Simulation summary

crystal & symmetry & system & theory & hole effective mass (harmonic mean over directions) [m₀] \\
\hline
Al2 S2 Se1 & C2/m, #12 & two-dimensional crystal, layer count 2 & rVV10 & 0.398 \\